Simulation summary

Within r²SCAN, BaMgGe (space group P6_3/mmc, no. 194) is found to have an average volume of barium atoms by Bader partitioning of 30.6 Å^3, an average volume of magnesium atoms by Bader partitioning of 10.7 Å^3 and an average volume of germanium atoms by Bader partitioning of 51.5 Å^3. CsPr(CO3)2 (space group P-1, no. 2) was studied in r²SCAN, where its average volume of cesium atoms by Bader partitioning equals 34.0 Å^3, its average volume of praseodymium atoms by Bader partitioning equals 16.9 Å^3, its average volume of carbon atoms by Bader partitioning equals 3.1 Å^3 and its average volume of oxygen atoms by Bader partitioning equals 15.6 Å^3. K2HfBr4Cl2 (space group C2/m, no. 12) was studied in r2SCAN+rVV10, where its average volume of potassium atoms by Bader partitioning equals 22.5 Å^3, its average volume of hafnium atoms by Bader partitioning equals 11.9 Å^3, its average volume of bromine atoms by Bader partitioning equals 37.6 Å^3 and its average volume of chlorine atoms by Bader partitioning equals 31.8 Å^3. Within r²SCAN, LuNiGa2 (space group Cmcm, no. 63) is found to have an average volume of lutetium atoms by Bader partitioning of 14.6 Å^3, an average volume of nickel atoms by Bader partitioning of 15.6 Å^3 and an average volume of gallium atoms by Bader partitioning of 17.3 Å^3. Within r²SCAN, Y2ZrCu4Si4 (space group Immm, no. 71) is found to have an average volume of yttrium atoms by Bader partitioning of 14.1 Å^3, an average volume of zirconium atoms by Bader partitioning of 15.4 Å^3, an average volume of copper atoms by Bader partitioning of 13.9 Å^3 and an average volume of silicon atoms by Bader partitioning of 19.3 Å^3. Within r²SCAN, UPdPt6 (space group P4/mmm) is found to have an average volume of uranium atoms by Bader partitioning of 15.7 Å^3, an average volume of palladium atoms by Bader partitioning of 14.5 Å^3 and an average volume of platinum atoms by Bader partitioning of 16.8 Å^3. Within r2SCAN+rVV10, C22H32N6O6 (space group P-1, no. 2) is found to have an average volume of carbon atoms by Bader partitioning of 8.4 Å^3, an average volume of hydrogen atoms by Bader partitioning of 5.4 Å^3, an average volume of oxygen atoms by Bader partitioning of 17.5 Å^3 and an average volume of nitrogen atoms by Bader partitioning of 13.3 Å^3. Within r²SCAN, Sc3Zr2NbN6 (space group C2/m, no. 12) is found to have an average volume of scandium atoms by Bader partitioning of 8.7 Å^3, an average volume of zirconium atoms by Bader partitioning of 10.9 Å^3, an average volume of niobium atoms by Bader partitioning of 11.9 Å^3 and an average volume of nitrogen atoms by Bader partitioning of 12.9 Å^3. CaLa2Sc2In5 (space group P4/mbm, no. 127) was studied in r²SCAN, where its average volume of calcium atoms by Bader partitioning equals 15.2 Å^3, its average volume of lanthanum atoms by Bader partitioning equals 27.9 Å^3, its average volume of scandium atoms by Bader partitioning equals 14.1 Å^3 and its average volume of indium atoms by Bader partitioning equals 34.3 Å^3. Within r²SCAN, Ti4CON2 (space group P2/m, no. 10) is found to have an average volume of titanium atoms by Bader partitioning of 7.9 Å^3, an average volume of carbon atoms by Bader partitioning of 12.4 Å^3, an average volume of oxygen atoms by Bader partitioning of 10.9 Å^3 and an average volume of nitrogen atoms by Bader partitioning of 11.3 Å^3. Ag2BiGaS4 (space group Pmn2_1, no. 31) was studied in r²SCAN, where its average volume of silver atoms by Bader partitioning equals 22.2 Å^3, its average volume of bismuth atoms by Bader partitioning equals 26.3 Å^3, its average volume of gallium atoms by Bader partitioning equals 12.6 Å^3 and its average volume of sulfur atoms by Bader partitioning equals 27.2 Å^3. Within r2SCAN+U, MnInF6 (space group P-1, no. 2) is found to have an average volume of manganese atoms by Bader partitioning of 7.5 Å^3, an average volume of indium atoms by Bader partitioning of 11.2 Å^3 and an average volume of fluorine atoms by Bader partitioning of 14.8 Å^3.